DFT results

Formula	Space group	Case	Functional	Remark	Result
Pt(111)/monolayer MoTe2 junction	-	-	r2SCAN+rVV10	-	ideal work of separation (unrelaxed) 1.45 J m-2; vertical distance between the monolayer and the surface 2.50 Å; work function Φ of the contact 5.84 eV; ΔE_vac on adding the sheet -1.36 eV
Cu(111) deposited on AlF3(11−20)	-	-	r2SCAN+rVV10	this method failed a lab check: a work of adhesion's change between two substrates	work of separation W_sep 0.300 J m-2; Wad (capped at 2γ_metal) 0.302 J m-2; wetting angle 147 deg
rock-salt NdSb(100) grown on hexagonal AlN(10-10)	-	-	r2SCAN+rVV10	-	shortest nearest-neighbour distance across the interface 2.69 Å; interface dipole 0.599 eV
tetragonal TaAs(103) grown on fcc Au(100), coincidence cell 3	-	-	r2SCAN+rVV10	-	work of separation W_sep 1.93 J m-2; shortest nearest-neighbour distance across the interface 2.53 Å; V_CPD -0.274 eV
NbOsTe4 homobilayer	-	-	r2SCAN+rVV10	this method failed a lab check: work of separation	ideal work of separation 0.382 J m-2
Fm-3m Al(110) on Pm-3m KMgF3(110), fit 3	-	-	r2SCAN+rVV10	-	shortest nearest-neighbour distance across the interface 1.82 Å; interface dipole 0.955 eV
half-Heusler VFeSb	-	-	DFT (r2SCAN)	-	net magnetization 0.00 μ_B/atom
bcc Ta(110) grown on rhombohedral YOF(0001)	-	-	r2SCAN+rVV10	this method failed a lab check: work of separation	work of separation W_sep 0.603 J m-2
cubic MgS(100) deposited on perovskite YScO3(100)	-	-	r2SCAN+rVV10 with HSE06 band edges	-	ΔEv (MgS relative to YScO3) 1.64 eV; ΔEc (MgS relative to YScO3) -0.825 eV
monoclinic In2Ge2O7(010) grown on tetragonal HfO2(001)	-	-	r2SCAN+rVV10	-	work of separation W_sep 1.73 J m-2; shortest nearest-neighbour distance across the interface 2.07 Å; interface dipole -0.680 eV
Ga2AsP(001)/Li interface	-	-	r2SCAN with HSE06 band edges	this method failed a lab check: a barrier's change between two contacts on one III–V crystal; this method failed a lab check: a barrier's change between two nitrides or other such compounds on Si or Ge	electron barrier height 0.740 eV; hole barrier height 1.07 eV
Fe8Co2Ga	C2/m	(001) surface	DFT (r2SCAN)	-	surface energy per unit area 2.26 J m-2
graphite/monolayer MoSSe (S side down) junction	-	-	r2SCAN+rVV10	-	ideal work of separation (unrelaxed) 0.325 J m-2; vertical distance between the monolayer and the surface 3.49 Å; work function Φ of the contact 4.26 eV; ΔE_vac on adding the sheet -0.371 eV
tetragonal Ga2Te5(100) deposited on fergusonite NdNbO4(22-1)	-	-	r2SCAN+rVV10 with HSE06 band edges	4f levels left out	ΔEv (Ga2Te5 relative to NdNbO4) 1.80 eV; ΔEc (Ga2Te5 relative to NdNbO4) -1.89 eV
fcc Cu(110) grown on cubic ZrO2(110)	-	-	r2SCAN+rVV10	-	shortest nearest-neighbour distance across the interface 1.97 Å; interface dipole 1.78 eV
cubic SrTe(100) deposited on trigonal Pr2O3(0001)	-	-	r2SCAN+rVV10 with HSE06 band edges	4f levels left out	ΔEv (SrTe relative to Pr2O3) 2.31 eV; ΔEc (SrTe relative to Pr2O3) -0.692 eV
Y4AlN3 (0001)	P6_3/mmc	-	DFT (r2SCAN)	-	surface energy per unit area 1.63 J m-2
P-3m1 Ti2O(01-11) on P21/c Ca3WO6(001)	-	-	r2SCAN+rVV10	this method failed a lab check: work of separation	work of separation W_sep 2.51 J m-2
Sr3ZnNb2O9	P-3m1	-	DFT (r2SCAN)	-	net magnetization 0.00 μ_B/atom
cubic CdTe(110) deposited on trigonal CdAs2O6(10-10), coincidence cell 3	-	-	r2SCAN+rVV10 with HSE06 band edges	-	ΔEv (CdTe relative to CdAs2O6) 3.66 eV; ΔEc (CdTe relative to CdAs2O6) 0.731 eV
trigonal La2O2Se(01-11) covered by tetragonal Fe2B(101)	-	-	r2SCAN+rVV10 with HSE06 band edges	this method failed a lab check: a barrier's change between two metals on one substrate	electron barrier height 1.29 eV; hole barrier height 1.97 eV
L10 NbIr(101) grown on C49 ZrSi2(001), coincidence cell 3	-	-	r2SCAN+rVV10	-	work of separation W_sep 3.87 J m-2; shortest nearest-neighbour distance across the interface 2.34 Å; V_CPD 0.0959 eV
Fm-3m Ag(111) on C2/c SrSiO3(10-1)	-	-	r2SCAN+rVV10	-	shortest nearest-neighbour distance across the interface 2.20 Å; interface dipole 0.523 eV
monoclinic Pt3Si(110) grown on hexagonal CaIn2P2(0001)	-	-	r2SCAN+rVV10	-	shortest nearest-neighbour distance across the interface 2.58 Å; interface dipole 0.932 eV
La3Ni4P4	Immm	-	DFT (r2SCAN)	-	net magnetization 0.00 μ_B/atom
Fm-3m PbSe(100) on Fd-3m ZnAl2S4(100)	-	-	r2SCAN+rVV10 with HSE06 band edges	-	ΔEv (PbSe relative to ZnAl2S4) 2.02 eV; ΔEc (PbSe relative to ZnAl2S4) -1.08 eV
hexagonal AuSn(10-11) grown on rhombohedral KNdTe2(10-14)	-	-	r2SCAN+rVV10	this method failed a lab check: work of separation	work of separation W_sep 0.753 J m-2
chalcopyrite CuBS2(110) covered by orthorhombic Co2Si(101)	-	-	r2SCAN+rVV10 with HSE06 band edges	this method failed a lab check: a barrier's change between two metals on one substrate	electron barrier height 1.38 eV; hole barrier height 1.35 eV
SrPdPtBi2	P21/m	-	r2SCAN+rVV10	-	calculated energy band gap 0.00 eV
cubic ZnSe(110) deposited on orthorhombic Bi2SiO5(100), coincidence cell 2	-	-	r2SCAN+rVV10 with HSE06 band edges	-	ΔEv (ZnSe relative to Bi2SiO5) 1.75 eV; ΔEc (ZnSe relative to Bi2SiO5) 0.349 eV
Hg0.1875Zn0.25Cd0.4375Mg0.125Te/CdTe heterojunction on a (001) Hg0.1875Zn0.25Cd0.4375Mg0.125Te substrate	-	-	HSE06 + spin-orbit coupling	-	ΔEc (CdTe relative to Hg0.1875Zn0.25Cd0.4375Mg0.125Te) 0.0610 eV; ΔEv (Hg0.1875Zn0.25Cd0.4375Mg0.125Te relative to CdTe) -0.0211 eV; calculated energy gap of Hg0.1875Zn0.25Cd0.4375Mg0.125Te 1.21 eV; calculated energy gap of CdTe 1.25 eV
BP(110)/Mo interface	-	-	r2SCAN with HSE06 band edges	this method failed a lab check: a barrier's change between two contacts on one III–V crystal; this method failed a lab check: a barrier's change between two nitrides or other such compounds on Si or Ge	electron barrier height 1.02 eV; hole barrier height 0.930 eV